Simulation summary

At the HSE06@PBE level, disilicon dinitride oxide [No. 36] (+4.5% shear strain between [001] and [100]) shows a calculated lowest direct bandgap of 6.366 eV.
According to PBEsol, Zn2NaGe2 [No. 139] has a cell volume per atom of 18.7 Å3/atom.
According to LDA, SnIn2Ag4Sb [No. 25] (remark: doubtful: it includes the strain energy of another functional's geometry) has a formation energy from the elements of 0.10 eV per atom.
According to PBE, NbSiC2 [No. 156] (remark: doubtful: it includes the strain energy of another functional's geometry) has a formation energy from the elements of 0.01 eV per atom.
According to PBEsol, Cs2FCl [No. 166] (+1.2% biaxial strain in the (0001) plane) has a total (electronic + ionic) dielectric constant of 8.6.
At the rev-vdW-DF2 level, PtTiSe4 [No. 164] (+2% biaxial strain in the (0001) plane, other dimensions held) shows an average nearest-neighbour interatomic distance of 2.567 angstrom, a shortest center-to-vertex distance in the Se coordination polyhedron of 2.528 angstrom and a maximum first-shell bond length around selenium of 2.607 angstrom.
According to B3LYP, CdCl2-type cobaltous chloride (+0.8% uniaxial strain along [11-20]) has a maximum local spin moment of 2.646 Bohr magnetons. In the lab, unstrained CoCl2 (rhombohedral, R-3m) shows an ordered moment of 3.1 μB (for Co, neutron diffraction).
At the HSE06 level, a two-dimensional crystal of thallium gallium ditelluride shows a calculated lowest direct bandgap of 1.276 eV.